Calculations on Nb5 Sb4 (I4/m) (r2SCAN structure) with HSE06 hybrid DFT yield a product ρλ of resistivity and mean free path (constant mean free path, along a) of 29.2 ×10⁻¹⁶ Ω m², a product ρλ of resistivity and mean free path (constant mean free path, along c) of 20.7 ×10⁻¹⁶ Ω m² and a product ρλ of resistivity and mean free path (constant mean free path, from the conductivity's mean over directions) of 25.7 ×10⁻¹⁶ Ω m².
With transition-state theory on optB88-vdW//r2SCAN+rVV10, we obtain for the reaction [C4H7O]* + Hf(MeCp)2Me(OMe) → Me* + [C4H7O]Hf(MeCp)2(OMe)* (Hf(MeCp)2Me(OMe) = methoxo(methyl)bis(methylcyclopentadienyl)hafnium) at a full inhibitor layer of butanal (bound by butanal → C4H7O* + ½ H2; 3.8 per nm²), less one molecule per cell, on bare Ru(0001) (1.57 nm² cell, gas at 10 Pa) (remark: not checked against measurements; an unconfirmed saddle; the product can fall back, so it assumes a further step that takes 1 s; with estimated vibrations) a log10 of the net rate per site in s⁻¹, ignoring competing reactions (150 °C) of 2.7, a log10 of the net rate per site in s⁻¹, ignoring competing reactions (250 °C) of -0.2 and a log10 of the net rate per site in s⁻¹, ignoring competing reactions (350 °C) of -3.0.
Calculations on a C atom (in C2H8NSi; bonded to 2 H, N and C) of the adsorbed product of the step O-SiH2(NEt2)* → O-SiH2(NHEt)* + CH2=CH2 (earlier: SiH2(NEt2)2 binds at O-H and loses NEt2 as HNEt2) on α-cristobalite SiO2(101) surface with 4.9 single silanol groups per nm² (coverage 0.61 per nm²) with PBEsol ΔSCF on r2SCAN+rVV10 geometries (remark: not checked against measurements; the product may have lower forms) yield a core-level C 1s binding-energy shift (relative to C bonded to 2 H, N and C in gaseous SiH2(NEt2)2) of 0.49 eV.
With BEEF-vdW on rescaled rev-vdW-DF2 geometries, we obtain for Si-terminated NbSi2(10-12) with one Nb atom 1.2 Å below the surface replaced by Ta (remark: the same calculation in rev-vdW-DF2 missed its lab check on pure metals) a substitution energy (Ta taken from solid Ta, Nb returned to solid Nb) of 0.25 eV and a segregation energy (from the like site 4.1 Å deep, negative if this site is favored) of 0.04 eV.
With r2SCAN+rVV10, we obtain for La-substituted wurtzite AlN (16.7% of all cation sites) with neighboring c-plane cation layers filled one by one (stress-free, Al40La8N48 cell) a volume per cation site of 23.78 Å³, a c/a ratio of 1.642 and a mean internal parameter u of 0.3787.
Calculations on interstitial H near the interface of SiO2 on Si(110) (3.4 Å into the Si from interface 2, bonded to 2 Si at charge +1, bonded to 1 Si at charge -1) with HSE06 hybrid DFT (remark: one site in one model; a metastable level; its depth differs with its charge; this method missed its lab check; includes rebonding) yield a vertical level above valence band of Si (charge +1 to 0) of 1.20 eV, a relaxation energy after the vertical transition (charge +1 to 0) of 0.27 eV, a vertical level above valence band of Si (charge 0 to +1) of 0.69 eV, a relaxation energy after the vertical transition (charge 0 to +1) of 0.25 eV and a mass-weighted displacement ΔQ between the charge states (+1/0) of 6.1 amu^½ Å.
Calculations on the reaction SiCl4(g) → SiCl3* + Cl* (dissociative adsorption) at two neighbouring top atoms (bare C and bare C) on 4H-SiC (000-1) surface with the remaining sites H-covered (0.98 nm² cell) with RPBE//r2SCAN+rVV10 (remark: r2SCAN+rVV10 missed its lab check on barriers; a spin crossing wasn't calculated) yield an activation barrier (from the adsorbed state) of 1.29 eV, a transition-state energy (relative to the separated reactants) of 1.52 eV, a reverse barrier of 2.74 eV and an overall barrier (largest rise from any state to a later one) of 1.52 eV.
Calculations on polar orthorhombic (Pca21) Hf0.5Zr0.5O2 with Ti on 12.5% of the cation sites ((001) film at +2% biaxial strain, one quasi-random Hf14Zr14Ti4O64 cell) with r2SCAN+rVV10 yield a density of 7.621 g/cm³ and an effective polar phonon frequency of 248 cm-1.
With HSE06 on r2SCAN geometries, we obtain for an O atom (bonded to 3 In at 2.05 to 2.15 Å) in amorphous In-Ga-Zn oxide (In:Ga:Zn = 4:1:1) (defect-free, quenched sample 4) (remark: such values missed their lab check; a learned potential made the glass; the sign means little, as η is near 1) a quadrupole coupling C_Q of ¹⁷O of 5.79 MHz.
Calculations on a free-standing 0.69 nm thick (100) film of TaAs (I41md) (4 atomic layers, 300 K, current along [001]) with RPBE on rescaled r2SCAN geometries (remark: not checked against measurements; very sensitive to the Fermi level) yield a ballistic conductance per width (Fermi level shifted by -0.2 eV) of 2.28 G₀/nm, a ballistic conductance per width (Fermi level shifted by -0.1 eV) of 1.50 G₀/nm, a ballistic conductance per width (Fermi level shifted by +0.1 eV) of 1.79 G₀/nm and a ballistic conductance per width (Fermi level shifted by +0.2 eV) of 2.79 G₀/nm.
Calculations on gaseous SiCl3(NSi2H6) (name: trichloro(disilylamino)silane) with ωB97X-D3(BJ) yield a zero-point energy of 1.763 eV.
Calculations on Ni(tmeda)Cl2 adsorbed on Ni/Si-terminated NiSi(111) (tmeda: tetramethylethylenediamine) with RPBE//rev-vdW-DF2 (remark: the same calculation in rev-vdW-DF2 missed its lab check; may be bound too weakly, as this method favours another spin) yield an adsorption energy (negative if bound) of -0.49 eV and a formation energy (against Ni(s), CH4(g), NH3(g), HCl(g) and H2(g)) of 6.34 eV.
With HSE06 hybrid DFT, we obtain for tetragonal P42/nmc Hf0.5Zr0.5O2 with Mg substituting 6.25% of the cation sites and charge-compensating vacancies on 3.12% of the O sites (stress-free, one quasi-random Hf15Zr15Mg2O62 cell) (remark: not checked against measurements; the tetragonal cell is distorted, and is tetragonal only on average) a mean optical permittivity of 4.44.
With r2SCAN+rVV10, we obtain for a free-standing (100) film of 6 cation layers cut from antipolar orthorhombic (Pbca) HfO2 (indexed on a 10.0 × 5.2 × 5.0 Å cell, with 3 H2O taken up on each face per 26 Å² cell) (remark: not checked against measurements) a change from the bulk in the spacing between cation layers 1 and 2 (counted from the surface, mean of both faces) of -0.2 %, a change from the bulk in the spacing between cation layers 2 and 3 (counted from the surface, mean of both faces) of -0.1 % and a change from the bulk in the spacing between cation layers 3 and 4 (counted from the surface, mean of both faces) of 0.1 %.
Calculations on the gas-phase ion-pair formation e⁻ + Se(OH)(OiPr) → Se(OiPr)⁺ + OH⁻ + e⁻ with B2GP-PLYP-D3(BJ)//ωB97X-D3(BJ) (remark: not checked against measurements) yield a thermochemical threshold energy at 0 K of 9.34 eV.
With rev-vdW-DF2, we obtain for atomic Cl adsorbed on Si-terminated C54-TiSi2(111) precovered with 10.3 Cl per nm² (1.36 nm² cell) (remark: the surface itself rearranges; the layer rearranges into a lower form than its reference; the layer has a lower arrangement that the search missed; may include a further rebuilding of the surface) a net Bader charge on the adsorbate of -0.67 e, a work function change on adsorption of 0.00 eV and a highest harmonic wavenumber of the adsorbate of 289 cm-1.